Calculated properties

| crystal | case | theory | remark | result |
|---|---|---|---|---|
| gaseous AlMe2(SiMe3) | name: dimethyl(trimethylsilyl)aluminium | PBE0-D3(BJ)//ωB97X-D3(BJ) | not checked against measurements | IE_v 8.07 eV; adiabatic ionisation energy 7.29 eV; adiabatic electron affinity (EA_a) 0.35 eV; first VDE of the corresponding monoanion 1.01 eV |
| gaseous GaF2Cl | name: chlorodifluorogallium | ωB97M-V//ωB97X-D3(BJ) | - | IE_v 12.87 eV |
| gaseous Cr(CO)3 | name: tricarbonylchromium | r2SCAN-D4//ωB97X-D3(BJ) | a ground state's spin is unsure | IE_v 7.07 eV; adiabatic ionisation energy 6.64 eV |
| gaseous OsF3 | name: osmium trifluoride | B2GP-PLYP-D3(BJ)//ωB97X-D3(BJ) | not checked against measurements | IE_v 10.39 eV; adiabatic ionisation energy 9.66 eV; EA (vertical) 2.26 eV; adiabatic electron affinity (EA_a) 2.62 eV |
| gaseous Ge(SH)3 | name: tris(sulfanyl)germanium | r2SCAN-D4//ωB97X-D3(BJ) | not checked against measurements | IE_v 7.95 eV; adiabatic ionisation energy 7.09 eV; EA (vertical) 1.89 eV; adiabatic electron affinity (EA_a) 2.70 eV; first VDE of the corresponding monoanion 3.34 eV |
| gaseous W(C6H6)2 | name: bis(benzene)tungsten | ωB97M-V//ωB97X-D3(BJ) | not checked against measurements | IE_v 5.06 eV; adiabatic ionisation energy 5.12 eV |
| gaseous Cr(acac)2 | name: bis(acetylacetonato)chromium | B2GP-PLYP-D3(BJ)//ωB97X-D3(BJ) | not checked against measurements | IE_v 7.47 eV; adiabatic ionisation energy 6.58 eV; adiabatic electron affinity (EA_a) 0.01 eV; first VDE of the corresponding monoanion 0.26 eV |
| gaseous ZnMe(SiMe3) | name: methyl(trimethylsilyl)zinc | PBE0-D3(BJ)//ωB97X-D3(BJ) | not checked against measurements | IE_v 8.06 eV; adiabatic ionisation energy 7.52 eV |
| gaseous W(OMe)2 | name: dimethoxotungsten | r2SCAN-D4//ωB97X-D3(BJ) | not checked against measurements; a ground state's spin is unsure | IE_v 6.14 eV; adiabatic ionisation energy 6.11 eV |
| gaseous MoSCl | name: chlorosulfidomolybdenum | B2GP-PLYP-D3(BJ)//ωB97X-D3(BJ) | not checked against measurements; spin-contaminated | IE_v 8.63 eV; adiabatic ionisation energy 8.21 eV; first VDE of the corresponding monoanion 2.22 eV |
| gaseous V(OH)3 | name: trihydroxovanadium | PBE0-D3(BJ)//ωB97X-D3(BJ) | not checked against measurements | IE_v 8.46 eV; adiabatic ionisation energy 7.61 eV; EA (vertical) 0.28 eV; adiabatic electron affinity (EA_a) 0.87 eV; first VDE of the corresponding monoanion 1.54 eV |
| gaseous GeMeI3 | name: triiodo(methyl)germane | r2SCAN-D4//ωB97X-D3(BJ) | not checked against measurements | IE_v 8.77 eV; adiabatic ionization energy (AIE) including structural rearrangement of the cation 8.78 eV; adiabatic electron affinity (EA_a) 2.17 eV |
| gaseous InBrI | name: bromoiodoindium | ωB97M-V//ωB97X-D3(BJ) | not checked against measurements | IE_v 8.39 eV; adiabatic ionisation energy 7.58 eV; adiabatic electron affinity (EA_a) 3.29 eV |
| gaseous Rh(chd) | name: (1,3-cyclohexadiene)rhodium | CCSD(T)//ωB97X-D3(BJ) | not checked against measurements | IE_v 5.87 eV; adiabatic ionisation energy 5.72 eV; EA (vertical) 0.49 eV; adiabatic electron affinity (EA_a) 0.57 eV; first VDE of the corresponding monoanion 0.56 eV |
| gaseous BEt2 | name: diethylboron | ωB97M-V//ωB97X-D3(BJ) | not checked against measurements | IE_v 6.96 eV; EA (vertical) 0.05 eV; adiabatic electron affinity (EA_a) 0.28 eV; first VDE of the corresponding monoanion 0.47 eV |
| gaseous GeEt | name: ethylgermanium | PBE0-D3(BJ)//ωB97X-D3(BJ) | not checked against measurements | IE_v 6.99 eV; adiabatic ionisation energy 6.82 eV; EA (vertical) 0.86 eV; adiabatic electron affinity (EA_a) 0.91 eV; first VDE of the corresponding monoanion 0.95 eV |
| gaseous InH3(NMe3) | name: trihydrido(trimethylamine)indium | PBE0-D3(BJ)//ωB97X-D3(BJ) | not checked against measurements | IE_v 9.25 eV; adiabatic ionization energy (cation is a weakly bound complex of fragments) 8.36 eV |
| gaseous RhBr2 | name: rhodium dibromide | CCSD(T)//ωB97X-D3(BJ) | not checked against measurements | IE_v 9.71 eV; EA (vertical) 3.46 eV; adiabatic electron affinity (EA_a) 3.54 eV; first VDE of the corresponding monoanion 3.63 eV |
| gaseous Mo(CO)(NH3) | name: ammine(carbonyl)molybdenum | B2GP-PLYP-D3(BJ)//ωB97X-D3(BJ) | not checked against measurements | IE_v 5.57 eV; adiabatic ionisation energy 5.28 eV; EA (vertical) 0.46 eV; adiabatic electron affinity (EA_a) 0.50 eV; first VDE of the corresponding monoanion 0.49 eV |
| gaseous AlBrI2 | name: bromodiiodoaluminium | ωB97M-V//ωB97X-D3(BJ) | - | IE_v 9.85 eV; adiabatic ionisation energy 9.50 eV |
| gaseous Nb(OEt)5 | name: pentaethoxoniobium | B2GP-PLYP-D3(BJ)//ωB97X-D3(BJ) | not checked against measurements | IE_v 9.49 eV; adiabatic ionisation energy 8.00 eV; adiabatic electron affinity (EA_a) 0.43 eV; first VDE of the corresponding monoanion 1.05 eV |
| gaseous n-C4F9 | name: nonafluorobutyl radical | r2SCAN-D4//ωB97X-D3(BJ) | not checked against measurements | IE_v 9.99 eV; EA (vertical) 0.88 eV; first VDE of the corresponding monoanion 2.75 eV |
| gaseous RuEt(CO)2 | name: dicarbonyl(ethyl)ruthenium | CCSD(T)//ωB97X-D3(BJ) | not checked against measurements | IE_v 8.44 eV; adiabatic ionisation energy 6.96 eV; EA (vertical) 1.74 eV; adiabatic electron affinity (EA_a) 1.94 eV; first VDE of the corresponding monoanion 2.07 eV |
| gaseous InEtCl | name: chloro(ethyl)indium | CCSD(T)//ωB97X-D3(BJ) | not checked against measurements | IE_v 7.72 eV; adiabatic ionisation energy 6.86 eV; EA (vertical) 1.69 eV; adiabatic electron affinity (EA_a) 2.09 eV; first VDE of the corresponding monoanion 2.32 eV |